DFT results

orthorhombic PbHg4S5 (Imm2, orthorhombic), biaxially strained by +1% in the (100) plane by PBE → distance from S to its farthest first-shell neighbor 2.918 Å, (100) out-of-plane strain -1.020 %
monoclinic WNb2CN2 (C2, monoclinic) by WC → D(E) averaged from about 0.2 eV below to about 0.2 eV above E_F 0.118 states/eV per atom
rhombohedral LiBiF4 (R-3m, rhombohedral) by PBE (remark: doubtful) → conduction-band effective mass 1.31 m₀
rhombohedral Zn2InSc3O8 (R-3m, rhombohedral) by r²SCAN (remark: doubtful) → hole eff. mass (directional harmonic avg.) 1.637 m₀
rhombohedral Hg2BiBr (R-3m, rhombohedral) by PBE → V/N 31 A^3/atom
rhombohedral Sn2SSe (R-3m, rhombohedral), R-3m-ordered, unlike-pair fraction 38% by PBE → ΔE_f -0.4 eV per atom
NbSi7C8 (R3m) by GFN1-xTB (tight binding) → V/N 12 A^3/atom
monoclinic Cd5HgS6 (Cm, monoclinic), biaxially strained by +1% in the (001) plane by PET-OMat-S+D3(BJ) (machine-learned potential) → strain energy 1.470 meV/atom, average in-plane stress (σ_xx + σ_yy)/2 (tensile > 0) 0.929 GPa
γ-P3N5 (Imm2), -3.6% uniaxial strain along [001], other dimensions held by PBEsol (remark: without LO-TO splitting) → highest phonon wavenumber at q = 0 (without LO–TO splitting) 1163 1/cm
HfMoFe2Sb2 (R3m), +0.5% biaxial strain in the (0001) plane by PBEsol → lattice constant a 4.208 Å, unit-cell parameter c 20.25 Å, volumetric mass density 10.10 g/cm^3, average nearest-neighbor distance 2.478 Å, shortest bond length from Hf to its first coordination sphere 2.616 Å, distance from Hf to its farthest first-shell neighbor 2.976 Å
orthorhombic Pb2HfTiO6 (Pmm2, orthorhombic) by PBE → lowest zone-center optical phonon frequency (negative if imaginary) -45.92 1/cm, direction-averaged optical dielectric constant 6.290, direction-averaged n(0) 2.508
rhombohedral Ga3AlO6 (R3, rhombohedral), under uniaxial strain of +1.2% in the [11-20] direction by PBEsol → conduction-band effective mass 0.27 m₀
TiHf2C2N (I4mm) by LAK → computed electronic band gap 0.0 eV
HfSi2N4 (R3m), -1% biaxial strain in the (11-20) plane by GFN1-xTB (tight binding) → conduction-band effective mass 2.65 m₀
TiS2, 2D slab, in the unit cell of ZrS2 by r²SCAN → conduction band minimum below the vacuum level 5.8 eV
trigonal MgPb3Zn2Te6 (P3m1, trigonal) by BLYP → ΔE_f -0.5 eV per atom